Task: estimate the r2SCAN molecular dynamics result for the recoil ejection of F from the surface of initially bare α-Al2O3(0001), then modified (added HF: 0.7 per nm²) (outermost F coordinated to 1 Al of the surface, kicked straight out along the normal, lateral cell area 1.37 nm², 0 K) (remark: not checked against measurements).
Answer: estimated outward kinetic energy of the ejected F atom after a recoil of 10.53 eV 2.66 eV